Relaxed structures from a DFT study of interstitial K in YAl3N4 (Cm)

They can include metastable forms and reference structures, such as a clean host or a free molecule. Learned potentials proposed many of the starting structures, and made any amorphous part.

A periodic cell (Al54KN72Y18, atomic moments summing to 0.5 μB), relaxed in r2SCAN with forces of up to 0.18 eV/Å left:
145
Lattice="-6.4205 -3.2708 -10.0826 -5.9223 -11.4476 0.0128 -11.8446 6.5415 0.0256" pbc="T T T"
Y -18.299 -6.546 -10.051
Y -24.099 -8.072 -10.04
Y -18.263 -3.265 -10.016
N -12.128 -12.844 -8.759
N -12.179 -6.545 -8.767
N -12.229 -0.039 -8.757
N -18.082 1.684 -8.783
N -12.133 -9.884 -8.691
N -21.302 -8.214 -8.725
N -18.121 -8.184 -8.707
N -9.407 -8.092 -8.675
N -21.275 -4.858 -8.71
N -18.092 -4.92 -8.698
N -12.179 -3.331 -8.735
N -18.083 -1.606 -8.691
N -9.593 -1.636 -8.694
N -15.545 -9.814 -8.636
N -9.47 -4.923 -8.592
N -15.449 0.021 -8.579
N -15.478 -6.571 -8.489
N -15.477 -3.251 -8.483
Al -22.072 -6.575 -8.192
Al -10.279 -9.65 -8.129
Al -10.473 -6.509 -8.029
Al -10.479 -3.309 -7.997
Al -10.543 -0.013 -8.013
Al -16.372 1.62 -8.034
Al -16.449 -8.167 -7.93
Al -16.414 -4.911 -7.931
Al -16.405 -1.615 -7.926
Al -7.906 -1.618 -7.834
Al -13.827 -9.739 -7.747
Al -7.742 -4.91 -7.706
Al -19.567 -8.199 -7.593
Al -13.657 -6.529 -7.638
Al -19.54 -4.895 -7.578
Al -13.657 -3.289 -7.625
Al -19.536 -1.578 -7.578
Al -13.667 -0.02 -7.615
Al -11.85 -11.407 -7.302
N -13.668 -11.426 -6.873
N -7.654 -3.204 -6.912
N -13.564 -8.196 -6.683
N -19.502 -6.549 -6.599
N -7.606 -6.481 -6.63
N -13.497 -4.914 -6.634
N -19.47 -3.244 -6.618
N -13.511 -1.66 -6.631
N -13.559 1.628 -6.618
N -10.915 -12.99 -6.493
N -10.964 -9.825 -6.355
N -11.029 -6.575 -6.154
N -16.959 1.683 -6.211
N -16.962 -8.189 -6.06
N -17.003 -4.903 -6.072
N -10.927 -3.284 -6.094
Al -5.967 -3.15 -6.09
N -16.984 -1.592 -6.063
N -11.061 -0.008 -6.13
Al -11.906 -8.234 -5.741
Al -17.873 -6.549 -5.555
Al -6.006 -6.476 -5.603
Al -11.888 -4.913 -5.611
Al -17.86 -3.252 -5.567
Al -11.901 -1.676 -5.6
Al -11.947 1.628 -5.581
Y -9.154 -9.833 -5.056
Y -15.025 -4.958 -5.064
Y -9.136 -0.057 -5.105
Y -14.99 -8.256 -4.991
Y -9.123 -6.498 -5.025
Y -8.909 -3.239 -5.028
Y -3.285 -1.659 -5.04
Y -15.018 -1.646 -5.035
Y -15.084 1.667 -5.016
K -6.161 -0.119 -4.74
N -9.074 -11.466 -3.654
N -8.979 -8.174 -3.741
N -14.881 -6.588 -3.7
N -8.938 -4.861 -3.653
N -14.871 -3.32 -3.732
N -14.852 0.01 -3.717
N -8.916 1.507 -3.671
N -12.232 -8.298 -3.558
N -18.174 -6.536 -3.555
N -12.204 -4.947 -3.6
N -18.177 -3.271 -3.559
N -12.194 -1.657 -3.584
N -8.912 -1.607 -3.631
N -12.199 1.633 -3.578
N -14.923 3.27 -3.623
N -6.289 -6.487 -3.542
Al -7.282 -8.153 -2.991
Al -13.159 -6.602 -2.966
Al -13.157 -3.303 -2.986
Al -13.14 -0.005 -2.968
Al -7.312 -11.455 -2.94
Al -13.186 3.267 -2.932
Al -7.298 -4.852 -2.764
Al -7.352 1.573 -2.654
Al -10.453 -8.207 -2.593
Al -16.388 -6.556 -2.603
Al -10.459 -4.907 -2.582
Al -16.365 -3.302 -2.636
N -6.341 -3.239 -2.621
Al -16.323 0.015 -2.596
Al -10.435 1.605 -2.567
Al -7.406 -1.674 -2.516
Al -10.428 -1.649 -2.528
Al -4.479 -3.265 -2.386
N -6.343 -0.048 -2.373
Al -4.436 -0.024 -2.279
N -16.18 -1.665 -1.692
N -10.37 -6.564 -1.634
N -16.254 -4.921 -1.624
N -10.377 -3.309 -1.558
N -10.313 3.276 -1.639
N -10.223 -9.731 -1.527
N -4.303 -5.003 -1.526
N -10.369 0.006 -1.546
N -4.188 -1.668 -1.419
N -7.821 -8.141 -1.108
N -13.733 -6.557 -1.105
N -13.746 -3.297 -1.137
N -13.689 -0.024 -1.116
N -1.835 0.035 -1.058
N -13.657 3.242 -1.06
N -7.933 -4.976 -0.924
N -7.972 1.692 -0.875
N -8.099 -1.666 -0.764
Al -14.609 -4.937 -0.66
Al -14.586 -1.638 -0.669
Al -8.676 -9.768 -0.553
Al -8.794 -6.574 -0.561
Al -14.547 1.623 -0.567
Al -2.663 -1.652 -0.467
Al -8.743 3.318 -0.516
Al -8.815 -3.333 -0.406
Al -8.805 0.021 -0.4
Y -5.863 -8.068 -0.194
Y -5.95 -1.644 -0.116
Y -11.826 -6.558 0.018
Y -5.91 -4.889 -0.037
Y -5.906 1.558 -0.038
Y -11.754 3.273 0.002

A periodic cell (Al27KN36Y9, charge +1), relaxed in r2SCAN with forces of up to 0.13 eV/Å left:
73
Lattice="0 -9.8123 0 9.1326 0 5.0285 -8.6343 -4.9061 5.0669" pbc="T T T"
N 0.263 -8.234 1.402
N 0.202 -4.904 1.365
N 0.264 -1.568 1.411
N 2.74 -6.542 2.396
Al 1.727 -4.902 2.405
N 2.739 -3.262 2.396
Al -1.253 -8.192 2.521
Al -1.278 -4.893 2.488
Al -1.259 -1.606 2.519
Al 1.715 -8.162 2.563
Al 1.72 -1.639 2.569
Al 4.626 -6.543 2.657
Al 4.622 -3.256 2.66
N 2.766 -9.805 2.774
Al 4.674 -9.805 2.836
Al -5.452 -8.144 3.303
Al -5.444 -11.433 3.374
N -1.337 -6.533 3.437
N -1.323 -3.26 3.44
N -1.339 -9.806 3.511
N -4.577 -6.507 3.578
N 4.973 -4.899 3.553
N -4.582 -3.258 3.59
N -4.602 -9.785 3.665
N 4.918 -8.116 3.651
N 4.915 -1.681 3.654
N 1.004 -4.901 4.194
N 1.004 -11.464 4.315
N 0.989 -8.144 4.304
Al 6.502 -8.132 4.514
Al 6.542 -4.893 4.498
Al 6.502 -1.66 4.514
Al 0.173 -6.512 4.614
Al 0.182 -3.284 4.617
Al 0.188 -9.805 4.658
Y 3.167 -4.899 4.753
Y 3.161 -8.147 4.931
Y 3.169 -1.634 4.948
Y -2.859 -13.061 5.037
Y -2.87 -6.553 5.041
Y -8.356 -11.468 5.098
Y -2.908 -9.803 5.112
Y -8.344 -8.146 5.104
K -5.662 -4.887 5.401
N 3.382 -3.396 6.346
N -2.691 -11.463 6.43
N 3.411 -9.785 6.359
N 6.21 -8.191 6.438
N -2.691 -8.149 6.436
N 3.371 -6.41 6.35
N -2.828 -4.9 6.42
N 6.17 -4.888 6.432
N 6.203 -1.597 6.437
N -0.166 -13.095 6.535
N -0.173 -6.507 6.53
N -0.118 -9.802 6.571
Al 5.287 -9.799 6.897
Al 5.381 -6.561 6.892
Al 5.352 -3.217 6.887
Al -1.073 -4.895 7.148
Al -0.986 -11.439 7.191
Al -0.985 -8.164 7.193
Al 1.585 -6.515 7.249
Al 1.653 -9.797 7.266
Al 1.596 -3.27 7.255
Al 3.63 -4.902 7.74
N 1.886 -11.447 8.17
N 1.87 -8.145 8.165
N 1.836 -4.893 8.208
N -1.374 -4.895 9.024
N -1.201 -11.445 9.097
N -1.195 -8.155 9.1
Y 0.53 -4.903 10.043

A periodic cell (Al54KN72Y18, charge +1), relaxed in r2SCAN with forces of up to 0.11 eV/Å left:
145
Lattice="-6.4205 -3.2708 -10.0826 -5.9223 -11.4476 0.0128 -11.8446 6.5415 0.0256" pbc="T T T"
Y -12.273 -11.497 -10.05
Y -18.213 0.037 -10.025
K -21.192 -8.145 -9.753
N -12.175 -6.579 -8.769
N -18.109 -4.906 -8.757
N -12.163 -3.262 -8.764
N -12.144 -13.167 -8.704
N -12.186 -9.84 -8.74
N -18.212 -8.17 -8.66
N -9.508 -8.213 -8.658
N -18.081 -1.61 -8.709
N -12.176 0.012 -8.736
N -18.071 1.707 -8.688
N -15.464 -9.796 -8.627
N -15.464 -6.545 -8.621
N -21.366 -5.008 -8.57
N -9.499 -4.92 -8.641
N -15.428 -3.242 -8.612
N -9.493 -1.639 -8.639
N -15.429 0.099 -8.548
Al -10.466 -9.857 -8.01
Al -16.446 -8.173 -7.965
Al -10.461 -6.566 -8.034
Al -16.407 -4.892 -8.018
Al -10.453 -3.274 -8.023
Al -16.377 -1.594 -7.963
Al -10.458 0.002 -8
Al -10.582 -13.104 -7.7
Al -13.667 -6.565 -7.677
Al -13.648 -3.254 -7.666
Al -16.507 1.646 -7.69
Al -13.691 -9.813 -7.645
Al -19.574 -4.926 -7.61
Al -7.734 -4.903 -7.603
Al -19.601 -1.64 -7.634
Al -7.733 -1.648 -7.61
Al -13.635 0.028 -7.59
N -15.481 3.259 -7.429
Al -19.502 -8.182 -7.294
N -13.563 -11.425 -6.652
N -7.653 -6.576 -6.654
N -13.506 -4.916 -6.724
N -19.462 -3.267 -6.669
N -13.559 -8.179 -6.649
N -7.657 -3.273 -6.61
N -13.546 -1.645 -6.638
N -19.361 -6.448 -6.523
N -13.407 1.553 -6.502
N -11.043 -6.556 -6.175
N -11.044 -3.272 -6.168
N -11.027 -9.82 -6.143
N -16.926 -8.161 -6.071
N -16.932 -4.87 -6.134
N -16.937 -1.636 -6.079
N -10.971 -0.018 -6.138
N -5.29 -1.569 -5.939
N -17.148 1.559 -5.916
Al -11.907 -8.2 -5.681
Al -11.903 -4.913 -5.703
Al -11.896 -1.613 -5.672
Al -17.812 -6.497 -5.552
Al -17.862 -3.26 -5.645
Al -11.981 -11.387 -5.539
Al -6.075 -6.608 -5.534
Al -6.08 -3.276 -5.508
Al -11.85 1.602 -5.529
Y -15 -4.885 -5.164
Y -9.09 -9.839 -5.055
Y -15.088 1.648 -5.097
Y -15.079 4.839 -5.081
Y -14.995 -8.083 -4.992
Y -9.145 -6.551 -5.047
Y -9.159 -3.252 -5.019
Y -15.006 -1.684 -4.996
Y -9.086 0.035 -5.022
N -8.998 -11.492 -3.723
N -12.171 -8.232 -3.654
N -8.972 -8.193 -3.706
N -8.964 -4.911 -3.706
N -12.151 -1.556 -3.657
N -8.948 -1.609 -3.686
N -14.89 -0.012 -3.717
N -8.971 1.714 -3.693
N -14.9 3.234 -3.684
N -18.171 -6.567 -3.575
N -14.834 -6.371 -3.604
N -12.183 -4.901 -3.622
N -14.832 -3.403 -3.615
N -18.213 -3.261 -3.625
N -6.335 -6.573 -3.529
N -6.329 -3.273 -3.507
N -6.335 0.034 -3.532
N -12.182 1.64 -3.53
Al -12.966 -3.135 -3.06
Al -12.975 -6.652 -3.042
Al -19.153 -4.929 -2.96
Al -13.181 0.04 -2.975
Al -7.298 -8.169 -2.934
Al -7.28 -4.912 -2.938
Al -7.265 -1.626 -2.924
Al -7.266 1.638 -2.945
Al -13.207 3.242 -2.943
Al -16.529 -3.22 -2.68
Al -10.421 -8.209 -2.588
Al -16.503 -6.579 -2.638
Al -10.408 -4.909 -2.574
Al -4.538 -3.286 -2.598
Al -10.399 -1.59 -2.567
Al -16.384 0.006 -2.601
Al -4.532 -0.014 -2.603
Al -10.448 1.658 -2.57
Al -14.549 -4.882 -2.212
N -16.367 -4.887 -1.781
N -10.323 -9.822 -1.602
N -10.338 -6.558 -1.61
N -4.397 -4.925 -1.621
N -10.341 -3.257 -1.614
N -16.271 -1.659 -1.647
N -4.409 -1.652 -1.616
N -10.318 0.032 -1.585
N -10.336 3.316 -1.611
N -13.658 -6.525 -1.273
N -13.657 -3.263 -1.298
N -7.808 -8.19 -1.058
N -7.861 -4.909 -1.077
N -7.85 -1.618 -1.062
N -13.749 -0.02 -1.109
N -1.931 -0.01 -1.119
N -7.839 1.675 -1.085
N -13.723 3.258 -1.063
Al -14.614 -1.678 -0.703
Al -8.691 3.336 -0.659
Al -8.724 -9.815 -0.561
Al -8.72 -6.553 -0.557
Al -8.725 -3.265 -0.564
Al -2.804 -1.659 -0.59
Al -14.636 1.62 -0.57
Al -8.716 0.029 -0.549
Y -11.83 -6.523 0.019
Y -17.786 -4.913 -0.039
Y -5.908 -4.941 -0.028
Y -11.842 -3.288 0.002
Y -5.903 -1.649 -0.007
Y -11.836 0.029 0.012
Y -5.9 1.654 -0.01

A periodic cell (Al27KN36Y9, charge +1), relaxed in r2SCAN with forces of up to 0.19 eV/Å left:
73
Lattice="0 -9.8123 0 9.1326 0 5.0285 -8.6343 -4.9061 5.0669" pbc="T T T"
N 0.206 -8.148 1.375
N 0.255 -4.819 1.396
N 0.265 -1.669 1.428
N 2.734 -9.787 2.397
Al 1.734 -8.14 2.414
N 2.739 -6.498 2.388
Al -1.279 -8.153 2.49
Al -1.249 -4.851 2.526
Al 1.711 -4.877 2.547
Al -1.264 -1.623 2.528
Al 1.718 -1.589 2.595
Al 4.616 -9.803 2.658
Al 4.624 -6.52 2.658
N 2.763 -3.244 2.778
Al 4.671 -3.245 2.843
Al -5.467 -4.819 3.231
Al -5.449 -11.356 3.442
N -1.33 -9.785 3.449
N -1.34 -6.514 3.436
N -1.342 -3.236 3.515
N -4.588 -9.706 3.618
N 4.973 -8.159 3.555
N -4.589 -6.455 3.553
N 4.921 -4.938 3.64
N -4.6 -3.184 3.674
N 4.893 -1.554 3.672
N 0.997 -8.15 4.197
N 1.012 -11.397 4.341
N 0.979 -4.904 4.292
Al 6.541 -8.152 4.504
Al 6.5 -4.907 4.513
Al 6.491 -1.568 4.519
Al 0.175 -9.766 4.627
Al 0.167 -6.537 4.615
Y 3.161 -8.209 4.746
Al 0.184 -3.245 4.664
Y 3.149 -4.955 4.903
Y -2.879 -6.498 5.026
Y 3.174 -1.676 4.992
Y -2.907 -13.06 5.117
Y -8.357 -11.402 5.099
Y -2.864 -9.795 5.051
Y -8.353 -4.907 5.115
K -5.672 -7.984 5.404
N 3.359 -6.676 6.333
N -2.691 -11.407 6.435
N 3.381 -9.691 6.363
N -2.836 -8.137 6.422
N 6.165 -8.146 6.44
N -2.697 -4.916 6.438
N 6.223 -4.837 6.438
N 3.421 -3.375 6.392
N 6.198 -1.616 6.445
N -0.174 -9.757 6.544
N -0.171 -6.538 6.533
N -0.128 -13.059 6.578
Al 5.346 -9.809 6.905
Al 5.384 -6.462 6.886
Al 5.305 -3.227 6.913
Al -1.081 -8.14 7.15
Al -0.99 -11.417 7.197
Al -0.992 -4.889 7.196
Al 1.593 -9.772 7.263
Al 1.584 -6.528 7.256
Al 1.64 -3.257 7.276
Al 3.624 -8.117 7.745
N 1.891 -11.412 8.167
N 1.831 -8.147 8.22
N 1.851 -4.898 8.182
N -1.381 -8.14 9.024
N -1.201 -11.409 9.102
N -1.203 -4.891 9.103
Y 0.524 -8.143 10.048

A periodic cell (Al54KN72Y18, charge +1), relaxed in r2SCAN:
145
Lattice="-6.4205 -3.2708 -10.0826 -5.9223 -11.4476 0.0128 -11.8446 6.5415 0.0256" pbc="T T T"
Y -12.281 -14.625 -10.035
Y -18.304 -3.244 -10.045
Y -18.231 0.041 -10.044
N -12.171 -6.536 -8.791
N -12.215 -0.045 -8.764
N -12.124 -9.942 -8.703
N -15.519 -9.806 -8.691
N -21.312 -8.22 -8.659
N -18.108 -8.186 -8.723
N -9.431 -8.093 -8.743
N -21.303 -4.907 -8.671
N -18.1 -4.903 -8.733
N -12.193 -3.3 -8.75
N -18.078 -1.601 -8.71
N -18.103 1.715 -8.71
N -12.122 -12.907 -8.646
N -15.485 -6.564 -8.576
N -9.452 -4.881 -8.602
N -9.53 -1.658 -8.632
N -15.469 -3.275 -8.521
N -15.471 0.043 -8.535
Al -10.222 -9.701 -8.187
Al -22.115 -6.642 -8.054
Al -10.439 -6.467 -8.088
Al -16.432 -8.166 -7.958
Al -16.422 -4.903 -7.96
Al -10.5 -3.289 -8.008
Al -10.527 -0.027 -8.028
Al -16.406 1.646 -7.955
Al -16.398 -1.619 -7.944
Al -13.839 -9.78 -7.783
Al -13.704 -6.502 -7.713
Al -7.867 -1.665 -7.691
Al -19.558 -8.202 -7.609
Al -19.531 -4.908 -7.594
Al -7.729 -4.869 -7.611
Al -13.673 -3.28 -7.631
Al -19.525 -1.582 -7.591
Al -13.665 -0.008 -7.624
Al -11.84 -11.42 -7.272
N -13.654 -11.407 -6.835
N -13.576 -8.191 -6.795
N -13.54 -4.929 -6.663
N -19.467 -6.554 -6.627
N -7.617 -6.502 -6.629
N -19.476 -3.251 -6.639
N -7.623 -3.212 -6.65
N -13.546 -1.649 -6.644
N -13.52 1.634 -6.637
N -10.912 -9.784 -6.433
N -5.042 -1.568 -6.317
N -11.016 -6.536 -6.231
N -16.902 -8.186 -6.07
Al -11.85 -8.19 -6.131
N -16.995 -4.905 -6.097
N -11.021 -3.288 -6.128
N -16.992 -1.61 -6.084
N -11.064 -0.013 -6.147
N -16.982 1.696 -6.096
Al -5.989 -3.179 -5.675
Al -17.843 -6.555 -5.574
Al -6.01 -6.503 -5.595
Al -11.935 -4.921 -5.639
Al -17.861 -3.26 -5.586
Al -11.941 -1.659 -5.621
Al -11.919 1.64 -5.597
Y -9.138 -9.817 -5.053
Y -9.155 -0.007 -5.101
Y -9.125 -13.055 -5.026
Y -14.916 -8.237 -4.996
Y -9.143 -6.523 -5.032
Y -15.037 -4.959 -5.049
Y -9.097 -3.234 -4.997
Y -15.04 -1.654 -5.036
Y -15.03 1.653 -5.04
K -12.067 -11.217 -4.714
N -9.006 -8.178 -3.711
N -14.899 -6.587 -3.675
N -8.954 -4.887 -3.684
N -14.891 -3.32 -3.718
N -8.95 -1.566 -3.662
N -14.878 0.005 -3.719
N -8.938 1.548 -3.652
N -14.888 3.284 -3.686
N -9.08 -11.428 -3.631
N -18.173 -6.523 -3.57
N -6.308 -6.514 -3.582
N -12.222 -4.96 -3.61
N -18.183 -3.27 -3.567
N -12.218 -1.657 -3.595
N -12.207 1.632 -3.586
N -6.301 -3.169 -3.523
N -12.283 -8.294 -3.278
Al -7.293 -8.163 -2.986
Al -13.175 -3.311 -2.983
Al -13.167 -0.006 -2.98
Al -13.167 3.276 -2.954
Al -7.31 -11.44 -2.936
Al -13.193 -6.615 -2.898
Al -7.251 -4.866 -2.939
Al -7.381 -1.612 -2.674
Al -16.402 -6.548 -2.583
Al -10.475 -4.921 -2.604
Al -16.384 -3.3 -2.627
Al -4.503 -3.24 -2.569
Al -10.457 -1.635 -2.551
Al -16.364 0.014 -2.622
Al -10.452 1.624 -2.55
Al -7.399 1.629 -2.598
Al -10.472 -8.206 -2.538
N -6.354 -0.015 -2.387
Al -4.449 -0.003 -2.275
N -16.215 -1.648 -1.683
N -10.322 -6.529 -1.621
N -16.276 -4.905 -1.591
N -4.411 -4.915 -1.629
N -10.375 -3.309 -1.609
N -10.386 -0.01 -1.555
N -10.357 3.292 -1.595
N -10.21 -9.74 -1.469
N -4.27 -1.719 -1.48
N -7.799 -8.141 -1.099
N -7.807 -4.903 -1.056
N -13.752 -3.291 -1.121
N -13.76 -0.002 -1.128
N -1.856 0.013 -1.058
N -13.682 3.257 -1.097
N -13.765 -6.538 -1.042
N -8.028 -1.712 -0.894
N -8.042 1.682 -0.837
Al -14.61 -1.648 -0.669
Al -8.731 -6.529 -0.616
Al -14.63 -4.922 -0.609
Al -14.604 1.661 -0.645
Al -8.67 -9.775 -0.512
Al -8.796 -3.336 -0.497
Al -2.709 -1.66 -0.515
Al -8.783 3.33 -0.467
Al -8.815 -0.014 -0.437
Y -5.862 -8.169 -0.15
Y -5.964 -1.603 -0.095
Y -5.957 1.584 -0.062
Y -11.806 -6.562 0.005
Y -5.871 -4.946 0.012
Y -11.852 -3.276 0.012

A periodic cell (Al27KN36Y9, charge -1), relaxed in r2SCAN with forces of up to 0.26 eV/Å left:
73
Lattice="0 -9.8123 0 9.1326 0 5.0285 -8.6343 -4.9061 5.0669" pbc="T T T"
Y 0.021 -9.787 0.011
Y 0.089 -6.655 0.249
N 0.114 -1.739 1.124
N 0.152 -4.885 1.387
N 0.255 -8.337 1.743
Al 1.846 -1.665 1.905
Al 1.957 -4.694 2.028
Al -1.681 -8.215 2.156
Al 2.182 -8.197 2.196
Al -1.58 -4.809 2.195
Al -1.461 -1.77 2.203
N -1.954 -6.525 2.75
N -1.592 -9.9 2.905
N 4.77 -8.169 3.2
N -1.304 -3.309 3.336
Al 0.225 -9.553 3.358
N 4.718 -4.915 3.398
N 4.597 -1.593 3.467
N 1.026 -11.228 3.637
N 1.695 -4.21 3.786
K 0.353 -6.264 3.881
N -4.588 -13.044 3.968
N -4.479 -9.811 4.02
N -4.524 -6.48 4.027
N 7.296 -6.536 4.038
N 1.728 -8.488 4.066
N 7.078 -3.236 4.07
Al 0.376 -3.066 4.223
Al 6.361 -8.198 4.276
Al -5.435 -11.41 4.533
Al -5.344 -8.136 4.512
Al -5.449 -4.886 4.473
Al 6.267 -4.9 4.454
Al 6.201 -1.623 4.501
Y 2.874 -11.328 4.923
Y -2.481 -6.629 4.938
Y -2.381 -9.739 4.992
Y -2.66 -13.07 5.091
Y 3.286 -4.825 5.103
Y 3.631 -8.175 5.172
Al 0.469 -8.437 5.539
N 5.847 -8.303 6.17
N -2.457 -5.004 6.327
N 5.825 -4.734 6.33
N -2.434 -11.363 6.381
N -5.746 -8.097 6.412
N -2.663 -8.149 6.442
N -5.757 -4.914 6.443
N 3.253 -3.103 6.369
N 5.936 -1.702 6.404
N 0.117 -13.034 6.548
N -5.789 -11.389 6.541
N 3.358 -9.882 6.458
N 3.43 -6.499 6.462
N 0.18 -6.737 6.772
N 0.168 -9.665 7.008
Al 5.114 -9.921 7.142
Al -0.779 -4.961 7.141
Al 4.938 -3.174 7.076
Al -0.778 -11.389 7.247
Al 5.234 -6.442 7.186
Al -3.982 -11.37 7.435
Al -1.09 -8.127 7.374
Al -3.994 -4.969 7.418
Al 1.868 -13.028 7.535
Al -4.123 -8.151 7.521
Al 2 -6.556 7.593
Al 2.013 -9.81 7.686
N 2.029 -4.863 8.521
N 2.213 -8.157 8.57
N 2.015 -11.447 8.665
N -1.398 -4.946 8.978
Y 0.518 -8.302 9.893

A periodic cell (Al54KN72Y18, charge -1), relaxed in r2SCAN with forces of up to 0.10 eV/Å left:
145
Lattice="-6.4205 -3.2708 -10.0826 -5.9223 -11.4476 0.0128 -11.8446 6.5415 0.0256" pbc="T T T"
Y -18.177 -9.831 -10.052
Y -24.157 -8.142 -10.025
Y -12.192 -1.638 -9.967
Y -12.327 -11.566 -9.88
N -9.739 -1.742 -8.891
N -15.61 -9.627 -8.812
N -9.492 -8.148 -8.767
N -12.289 -6.633 -8.78
N -9.667 -5.047 -8.777
N -18.181 1.583 -8.843
N -12.222 -9.853 -8.655
N -21.382 -8.236 -8.667
N -18.201 -8.177 -8.726
N -18.119 -4.894 -8.739
N -12.225 -3.351 -8.698
N -18.135 -1.62 -8.739
N -15.432 -0.034 -8.664
N -15.516 -6.52 -8.558
N -21.387 -4.902 -8.581
N -15.485 -3.235 -8.56
N -12.142 0.04 -8.636
N -12.167 -13.238 -8.349
Al -16.418 1.521 -8.123
Al -10.42 -9.647 -8.047
Al -16.504 -8.121 -7.996
Al -10.58 -6.592 -8.047
Al -16.428 -4.879 -7.976
Al -10.471 -3.358 -8.002
Al -16.438 -1.63 -7.986
Al -22.137 -6.602 -7.903
Al -7.964 -5.111 -7.873
Al -8.126 -1.681 -7.867
Al -10.344 0.058 -7.91
Al -13.934 -9.711 -7.834
Al -19.644 -1.667 -7.656
Al -19.632 -8.222 -7.6
Al -13.733 -6.525 -7.627
Al -19.576 -4.893 -7.612
Al -13.714 -3.259 -7.622
Al -13.655 0.01 -7.587
N -14.366 -11.421 -7.243
N -8.067 -3.426 -7.17
Al -6.23 -3.235 -6.775
N -13.614 -8.199 -6.673
N -7.76 -6.595 -6.708
N -19.451 -6.544 -6.692
N -19.437 -3.28 -6.651
N -13.602 -4.878 -6.64
N -13.551 -1.634 -6.627
N -13.661 1.641 -6.55
N -17.185 1.598 -6.377
N -10.661 -9.162 -6.292
K -12.036 -11.195 -6.17
N -11.146 -6.358 -6.196
N -17 -8.194 -6.114
N -16.977 -4.895 -6.113
N -10.992 -3.2 -6.104
N -4.818 -2.104 -6.065
N -17.001 -1.6 -6.125
N -11.066 0.031 -6.009
Al -11.941 -8.017 -5.7
Al -6.127 -6.533 -5.721
Al -17.832 -6.544 -5.641
Al -11.962 -4.782 -5.628
Al -17.849 -3.252 -5.609
Al -11.924 -1.607 -5.589
Al -11.991 1.62 -5.55
Y -9.25 -6.554 -5.085
Y -8.932 -3.221 -5.105
Y -9.009 -0.124 -5.075
Y -15.365 1.766 -5.103
Y -9.053 -9.756 -5.021
Y -15.056 -8.245 -5.013
Y -15.056 -4.881 -5.013
Y -15.063 -1.574 -5.036
Y -20.757 -6.543 -4.932
Al -6.131 -1.959 -4.614
N -8.977 -4.87 -3.755
N -9.002 -11.421 -3.657
N -8.932 -8.121 -3.663
N -14.896 -6.558 -3.712
N -14.961 -3.217 -3.677
N -14.964 0.112 -3.741
N -8.907 1.526 -3.712
N -12.237 -8.186 -3.627
N -18.189 -6.542 -3.604
N -6.304 -6.474 -3.597
N -12.275 -4.863 -3.59
N -18.166 -3.246 -3.565
N -9.114 -1.678 -3.585
N -14.913 3.244 -3.626
N -12.317 -1.614 -3.538
N -12.203 1.638 -3.533
N -6.339 -0.239 -3.349
N -6.328 -3.162 -3.141
Al -13.182 -6.543 -2.965
Al -13.259 0.043 -2.98
Al -13.194 3.227 -2.954
Al -7.245 -8.115 -2.926
Al -19.119 -4.88 -2.921
Al -7.308 -4.863 -2.928
Al -13.251 -3.243 -2.945
Al -7.226 1.558 -2.908
Al -10.486 -8.169 -2.644
Al -16.384 -6.554 -2.612
Al -10.475 -4.862 -2.627
Al -16.43 -3.249 -2.566
Al -7.545 -1.633 -2.633
Al -16.404 0.031 -2.573
Al -4.549 -0.033 -2.558
Al -10.418 1.584 -2.613
Al -4.488 -3.249 -2.456
Al -10.581 -1.637 -2.537
N -10.376 -9.787 -1.668
N -10.368 -6.53 -1.691
N -10.253 3.252 -1.676
N -16.29 -4.925 -1.604
N -4.406 -4.914 -1.574
N -4.336 -1.609 -1.557
N -10.412 -3.29 -1.544
N -16.362 -1.614 -1.527
N -10.35 0.024 -1.539
N -13.713 -6.542 -1.091
N -7.9 -4.881 -1.092
N -13.841 -3.263 -1.088
N -13.804 -0.017 -1.114
N -1.86 0.018 -1.099
N -13.722 3.257 -1.098
N -7.784 -8.151 -1.035
N -7.757 1.611 -1.036
N -7.967 -1.631 -0.846
Al -8.758 -9.809 -0.672
Al -8.774 -6.51 -0.645
Al -14.649 -4.94 -0.602
Al -14.7 -1.623 -0.584
Al -2.767 -1.647 -0.596
Al -14.641 1.642 -0.584
Al -8.655 3.249 -0.613
Al -8.814 -3.287 -0.469
Al -8.755 0.043 -0.456
Y -11.775 3.213 -0.103
Y -5.962 -4.993 -0.047
Y -11.934 -3.272 0.023
Y -5.894 -1.674 -0.007
Y -11.891 0.001 0.005
